| crystal | system | theory | ¹⁴N isotropic hyperfine coupling constant [MHz] | ¹⁴N anisotropic hyperfine constant b (A∥ = a + 2b) [MHz] | ¹⁴N nuclear quadrupole coupling constant [MHz] | Voronoi spin population of the atom [electrons] |
|---|---|---|---|---|---|---|
| β-trisilicon tetranitride | P–O complex (P_Si–O_i), charge 0, spin 1/2, about Cs symmetry, nucleus: N with 3 Si at 1.73 Å, 2.8 Å from the atom with the most spin, mean of 2 alike | PBEsol on HSE06 geometries | 0.73 | 1.28 | -2.14 | 0.020 |